Simulation summary

Q: What does r²SCAN+rVV10 with HSE06 band edges give for a ZnTe (111)B/Zn₂SiO₄ (213̄1) stack?
A: The valence offset (film less substrate) is 2.64 eV and the conduction offset (film less substrate) is -0.181 eV.

Task: estimate the HSE06 + SOC result for a ZnTe/ZnₓCd₁₋ₓSe (x = 0.1875) heterostructure, coherently strained to (001)-oriented InP.
Answer: electron barrier from the first layer into the second -1.51 eV, hole barrier from the first layer into the second 0.944 eV, theoretical first layer's gap 2.02 eV and theoretical second layer's gap 1.46 eV

Task: estimate the r²SCAN+rVV10 result for the IrO₂ (110)/Tb (0001) interface.
Answer: work of separation 5.90 J/m², shortest distance across 2.17 Å and contact potential 2.68 eV

Q: What does DFT-r2SCAN give for Tl3W4O12 in Im-3m?
A: The strain at the best simple match to SrTiO3(111) that keeps its symmetry is 0.8 %.

Q: What does dielectric-dependent PBE0 give for a-Si₀.₇La₀.₃O₁.₃₅N₀.₃₄ in contact with 4H-SiC (remark: a learned potential made the glass)?
A: The theoretical insulator gap is 5.98 eV.

Task: estimate the r²SCAN+rVV10 with HSE06 band edges result for Fm-3m NaI(100) on I4/mcm RbN3(112), fit 4.
Answer: valence offset (film less substrate) 0.164 eV and conduction offset (film less substrate) -0.927 eV

Q: What does DFT-r2SCAN give for Mn₂Ti₄O in Fd3̄m (no spin)?
A: The theoretical band gap is 0.00 eV.

Q: What does DFT-r2SCAN give for Ga₃Ti₃HfLu₂N₃ in Cm?
A: The volume is 14.6 Å³ per atom.